DFT results

We ran rev-vdW-DF2 on tantalum(IV) selenide (TaSe<sub>2</sub>) (R-3m) (uniaxial strain ∥ [1-100]: +2.4%) and found that its density of states within about 0.2 eV of the Fermi level is 0.574 states/eV per atom, its mean Fermi velocity is 4.763 10⁵ m/s, its energy relative to the unstrained cell is 4.591 meV/atom and its uniaxial stress, positive in tension is 2.712 GPa.
When diindium selenide (In<sub>2</sub>Se) (P-3m1) is calculated with r²SCAN+rVV10, the density of states within about 0.2 eV of the Fermi level is 0.296 states/eV per atom.
We ran DFT (LDA) on K<sub>2</sub>Cd (P6/mmm) and found that its density of states within about 0.2 eV of the Fermi level is 0.773 states/eV per atom, its mean Fermi velocity is 5.522 10⁵ m/s, its shear modulus (Hill average) is 2.06 GPa, its Young's modulus (Hill average) is 5.75 GPa, its elastic constant C11 is 13.28 GPa and its elastic constant C12 is 10.87 GPa.
We ran optPBE-vdW on PtFeCo6 (Cmmm) and found that its density of states within about 0.2 eV of the Fermi level is 1.139 states/eV per atom, its spin polarisation near the Fermi level is -71.43 % and its largest spin moment on one atom is 2.715 μB.
We ran vdW-DF2 on Zr3V (Cmcm) and found that its density of states within about 0.2 eV of the Fermi level is 1.299 states/eV per atom.
When Hf4Ru3Zn (P4/mmm) (on the lattice of Hf4Fe3Zn) is calculated with HSE03+SOC, the density of states within about 0.2 eV of the Fermi level is 0.153 states/eV per atom.
When Fe3GaN (Cmcm) (+1.5% biaxial strain in the (001) plane) is calculated with DFT-PBEsol, the density of states within about 0.2 eV of the Fermi level is 0.851 states/eV per atom, the spin polarisation near the Fermi level is -55.34 %, the largest spin moment on one atom is 1.804 μB, the energy relative to the unstrained cell is 4.378 meV/atom and the mean in-plane stress, positive in tension is 4.304 GPa.
When VMo<sub>3</sub> (Fm-3m) (pressurized to 2.5 GPa) is calculated with hybrid DFT (HSE06), the density of states within about 0.2 eV of the Fermi level is 0.398 states/eV per atom and the mean Fermi velocity is 7.970 10⁵ m/s.
We ran DFT (r2SCAN) on ordered Zr<sub>0.75</sub>Ti<sub>0.25</sub>Bi (P3m1) and found that its density of states within about 0.2 eV of the Fermi level is 0.593 states/eV per atom, its shear modulus (Hill average) is 39.15 GPa, its Young's modulus (Hill average) is 102.0 GPa, its elastic constant C11 is 114.0 GPa, its elastic constant C12 is 63.78 GPa and its elastic constant C13 is 74.63 GPa.
When Mn2SbN (P-6m2) is calculated with r²SCAN+rVV10 (remark: not the ground state), the density of states within about 0.2 eV of the Fermi level is 0.685 states/eV per atom, the mean Fermi velocity is 3.548 10⁵ m/s, the spin polarisation near the Fermi level is 0.62 % and the largest spin moment on one atom is 3.709 μB.
When L12 Pt<sub>3</sub>Ag (uniaxial strain ∥ [110]: +1%) is calculated with SCAN (remark: doubtful), the density of states within about 0.2 eV of the Fermi level is 0.860 states/eV per atom.
When LaScSb (I4/mmm) is calculated with N12, the density of states within about 0.2 eV of the Fermi level is 1.563 states/eV per atom.
When Zr5Te4 (I4/m) (+1% uniaxial strain along [100]) is calculated with DFT-PBEsol, the density of states within about 0.2 eV of the Fermi level is 0.610 states/eV per atom, the energy relative to the unstrained cell is 0.606 meV/atom and the uniaxial stress, positive in tension is 0.776 GPa.
We ran SOGGA on Mn<sub>2</sub>RuIn (F-43m) and found that its density of states within about 0.2 eV of the Fermi level is 0.780 states/eV per atom, its mean Fermi velocity is 2.074 10⁵ m/s, its spin polarisation near the Fermi level is 81.92 % and its largest spin moment on one atom is 3.300 μB.
When Pt<sub>3</sub>CuNi<sub>4</sub> (Pmm2) is calculated with DFT-PBEsol, the density of states within about 0.2 eV of the Fermi level is 1.383 states/eV per atom, the spin polarisation near the Fermi level is -59.26 %, the shear modulus (Hill average) is 84.88 GPa, the Young's modulus (Hill average) is 227.5 GPa, the largest spin moment on one atom is 0.742 μB and the Poisson's ratio (Hill average) is 0.340.
When Mo2Si (P-31m) is calculated with DFT-PBEsol, the density of states within about 0.2 eV of the Fermi level is 0.445 states/eV per atom.